First-principles data

compound & system & functional & remark & result \\
\hline
gaseous c-C5HF7 & name: 1,3,3,4,4,5,5-heptafluorocyclopentene & B2GP-PLYP-D3(BJ)//ωB97X-D3(BJ) & - & vertical ionization energy 11.76 eV; adiabatic ionization energy 11.27 eV; adiabatic electron affinity 0.57 eV \\
gaseous Pd(OAc)2 & name: bis(acetato)palladium & PBE0-D3(BJ)//ωB97X-D3(BJ) & not checked against measurements & vertical ionization energy 9.31 eV; adiabatic ionization energy 9.20 eV; vertical electron affinity 0.79 eV; adiabatic electron affinity 1.97 eV; anion vertical detachment energy 3.16 eV \\
gaseous MoCp2 & name: bis(cyclopentadienyl)molybdenum & B2GP-PLYP-D3(BJ)//ωB97X-D3(BJ) & - & vertical ionization energy 5.98 eV \\
gaseous HfCl4(NCMe) & name: (acetonitrile)tetrachlorohafnium & ωB97M-V//ωB97X-D3(BJ) & not checked against measurements & vertical ionization energy 10.77 eV; adiabatic ionization energy 9.65 eV; vertical electron affinity 0.30 eV; adiabatic electron affinity 1.21 eV; anion vertical detachment energy 2.89 eV \\
gaseous Ta(NEt2)3 & name: tris(diethylamido)tantalum & PBE0-D3(BJ)//ωB97X-D3(BJ) & not checked against measurements & vertical ionization energy 4.68 eV; adiabatic ionization energy 4.48 eV \\
gaseous IrFCl2 & name: dichlorofluoroiridium & B2GP-PLYP-D3(BJ)//ωB97X-D3(BJ) & not checked against measurements & vertical ionization energy 9.98 eV; vertical electron affinity 3.02 eV; adiabatic electron affinity 3.27 eV; anion vertical detachment energy 3.52 eV \\
gaseous ScBr & name: scandium monobromide & PBE0-D3(BJ)//ωB97X-D3(BJ) & not checked against measurements; a ground state's spin is unsure & vertical ionization energy 6.55 eV; adiabatic ionization energy 6.48 eV; vertical electron affinity 1.06 eV; adiabatic electron affinity 1.11 eV \\
gaseous VCl & name: vanadium monochloride & r²SCAN-D4//ωB97X-D3(BJ) & not checked against measurements; not a one-electron transition, so may not be a spectrum's first strong band & vertical ionization energy 7.66 eV \\
gaseous SiPh(OMe)2 & name: dimethoxo(phenyl)silicon & PBE0-D3(BJ)//ωB97X-D3(BJ) & not checked against measurements & vertical ionization energy 7.12 eV; adiabatic ionization energy 5.74 eV; vertical electron affinity 0.64 eV; adiabatic electron affinity 1.34 eV; anion vertical detachment energy 2.08 eV \\
gaseous Rh(PMe3) & name: (trimethylphosphine)rhodium & CCSD(T)//ωB97X-D3(BJ) & not checked against measurements & vertical ionization energy 6.42 eV; adiabatic ionization energy 6.26 eV \\
gaseous V(OH) & name: hydroxovanadium & ωB97M-V//ωB97X-D3(BJ) & not checked against measurements & vertical ionization energy 6.86 eV; adiabatic ionization energy 6.73 eV; vertical electron affinity 0.72 eV; adiabatic electron affinity 0.76 eV; anion vertical detachment energy 0.78 eV \\
gaseous ReO2(NMe2) & name: (dimethylamido)dioxorhenium & PBE0-D3(BJ)//ωB97X-D3(BJ) & not checked against measurements & vertical ionization energy 8.32 eV; adiabatic ionization energy 8.25 eV; vertical electron affinity 0.62 eV; adiabatic electron affinity 1.31 eV; anion vertical detachment energy 2.30 eV \\
gaseous SnH3(NMe2) & name: (dimethylamido)trihydridotin & B2GP-PLYP-D3(BJ)//ωB97X-D3(BJ) & not checked against measurements & vertical ionization energy 8.09 eV; adiabatic ionization energy 7.45 eV \\
gaseous Si(NCO)2 & name: bis(isocyanato)silicon & r²SCAN-D4//ωB97X-D3(BJ) & not checked against measurements & vertical ionization energy 9.28 eV; adiabatic ionization energy 8.85 eV; vertical electron affinity 1.12 eV; adiabatic electron affinity 1.37 eV; anion vertical detachment energy 1.62 eV \\
gaseous PH2(SH) & name: (sulfanyl)phosphine & PBE0-D3(BJ)//ωB97X-D3(BJ) & not checked against measurements & vertical ionization energy 9.80 eV; adiabatic ionization energy 8.93 eV; adiabatic electron affinity 0.11 eV; anion vertical detachment energy 1.54 eV \\
gaseous IMe & name: 1,3-dimethylimidazol-2-ylidene & PBE0-D3(BJ)//ωB97X-D3(BJ) & - & vertical ionization energy 8.01 eV; adiabatic ionization energy 7.60 eV \\
gaseous Os(OH)4 & name: tetrahydroxoosmium & PBE0-D3(BJ)//ωB97X-D3(BJ) & not checked against measurements; a ground state's spin is unsure & vertical ionization energy 8.94 eV; adiabatic ionization energy 8.06 eV; vertical electron affinity 1.84 eV; adiabatic electron affinity 2.31 eV \\
gaseous SiCpF3 & name: (cyclopentadienyl)trifluorosilane & B2GP-PLYP-D3(BJ)//ωB97X-D3(BJ) & not checked against measurements & vertical ionization energy 9.04 eV; adiabatic ionization energy 8.68 eV \\
gaseous SbH2Et & name: ethyldihydridoantimony & B2GP-PLYP-D3(BJ)//ωB97X-D3(BJ) & not checked against measurements & vertical ionization energy 8.94 eV; adiabatic ionization energy 8.46 eV \\
gaseous In(OSiH3) & name: (siloxo)indium & r²SCAN-D4//ωB97X-D3(BJ) & not checked against measurements & vertical ionization energy 9.43 eV; adiabatic ionization energy 9.08 eV; vertical electron affinity 0.36 eV; adiabatic electron affinity 0.48 eV; anion vertical detachment energy 0.62 eV \\
gaseous GeMe2(iPr) & name: isopropyldimethylgermanium & ωB97M-V//ωB97X-D3(BJ) & not checked against measurements & vertical ionization energy 7.07 eV; adiabatic ionization energy 6.13 eV; vertical electron affinity 0.55 eV; adiabatic electron affinity 1.33 eV; anion vertical detachment energy 1.80 eV \\
gaseous CI4 & name: tetraiodomethane & B2GP-PLYP-D3(BJ)//ωB97X-D3(BJ) & - & vertical ionization energy 8.89 eV \\
gaseous HfCp2H & name: bis(cyclopentadienyl)hydridohafnium & r²SCAN-D4//ωB97X-D3(BJ) & not checked against measurements & vertical ionization energy 5.87 eV; adiabatic ionization energy 5.78 eV \\
gaseous Mo(CO)5 & name: pentacarbonylmolybdenum & r²SCAN-D4//ωB97X-D3(BJ) & - & vertical ionization energy 8.64 eV; adiabatic ionization energy 8.49 eV \\